cubic Cs2NaFeCl6 was studied in PBE0 (remark: the highest polar mode's), where its TO phonon frequency at Γ equals 247 cm^-1.
hübnerite (MnWO4) was studied in DFT-PBEsol (remark: the highest polar mode's), where its TO phonon frequency at Γ equals 779 cm^-1.
WOCl4 in I4, no. 79 was studied in r²SCAN+D4 (remark: the highest polar mode's), where its TO phonon frequency at Γ equals 827 cm^-1.
Within RPBE, zinc-blende GaAs in F-43m, no. 216 is found to have a TO phonon frequency at Γ of 244 cm^-1. As measured, it has a zone-centre TO phonon of 268 cm⁻¹ ((100) substrate, Raman).
Within HSE06+D3, rock-salt EuSe is found to have a TO phonon frequency at Γ of 135 cm^-1. In the lab, it shows a zone-centre TO phonon of 130 cm⁻¹ (cubic, 4.2 K, Raman scattering).
β-MnS in F-43m, no. 216 was studied in r²SCAN+rVV10, where its TO phonon frequency at Γ equals 292 cm^-1.
YbTe in Fm-3m, no. 225 was studied in r²SCANh, where its TO phonon frequency at Γ equals 109 cm^-1. As measured, YbTe (Fm-3m) has a zone-centre TO phonon of 98 cm⁻¹ (IR).
villiaumite (NaF) was studied in DFT-PBE, where its TO phonon frequency at Γ equals 224 cm^-1. When NaF (Fm-3m) is measured, the zone-centre TO phonon is 239 cm⁻¹ (rock-salt, neutron scattering).
Within B3LYP, γ-CuCl is found to have a TO phonon frequency at Γ of 124 cm^-1. When it is measured, the zone-centre TO phonon is 172 cm⁻¹ (zincblende).
Within DFT (LDA), TbPO4 in I41/amd, no. 141 (remark: the highest polar mode's) is found to have a TO phonon frequency at Γ of 1060 cm^-1.
Within HSE06+D3, wurtzite AlN in P63mc, no. 186 (remark: the highest polar mode's) is found to have a TO phonon frequency at Γ of 702 cm^-1. In experiments on it, the zone-centre TO phonon is 670.8 cm⁻¹ (wurtzite, E1, Raman spectroscopy).
zinc-blende CdTe in F-43m was studied in AM05, where its TO phonon frequency at Γ equals 137 cm^-1. When CdTe (F-43m) is measured, the zone-centre TO phonon is 141 cm⁻¹ (zincblende).